Sb<sub>2</sub>Se<sub>2</sub>Te, 2D slab, ε<sub>biax</sub> = +0.8% in plane | DFT (PBEsol) (remark: doubtful) | ionization energy 5.46 eV